First-principles data

r2SCAN run on PbS in Fm-3m, (111) slab, 17.3 Å thick slab, stepped cut, 8.45 × 8.45 Å surface cell, γ = 60°, Pb atom 1.55 Å below the topmost atom on one of the two faces (remark: may depend on the slab's thickness) finished: Bader effective charge Q = 0.97 e, shortest Pb-S interatomic distance = 2.705 angstrom
r2SCAN on HSE06 geometries run on wurtzite GaN, Sc_Ga-N_i, charge +1, spin 1, about Cs symmetry, nucleus: Ga with 4 N at 1.90 to 1.98 Å, 2.71 Å from the atom with the most spin, mean of 2 alike finished: ⁶⁹Ga quadrupole coupling constant = 45.0 MHz, Voronoi atomic spin population ρ = 0.036 electrons
PBEsol run on perovskite BaTiO3 with 1 La for Ba and 1 K for Ba in 8 formula units, lowest arrangement found, stress-free, space group Cm, pseudocubic axes a ≤ b ≤ c (remark: not checked against measurements) finished: unit-cell dimension a = 3.961 angstrom, unit-cell dimension b = 3.961 angstrom, cell parameter along the c axis = 3.976 angstrom, V_cell/Z = 62.37 Å³, average cation–anion–cation bond angle between linked octahedra = 172.4 degrees, largest absolute difference between a cell angle and 90° = 0.1 degrees
r2SCAN-D4/SMD//B3LYP-D4 run on HF attack on a Si(OSiH3)2(OH)-OH cluster representing SiO2 with Si–O bond rupture in aqueous medium, extra explicit waters: 3, etchant: 1 M, mechanism: associative (remark: this method missed its lab check) finished: ΔG(TS2, 3 H transfers) vs. separated reactants at 25 °C = 38.2 kJ/mol, Int3 adduct free energy vs. free reactants (25 °C) = 20.7 kJ/mol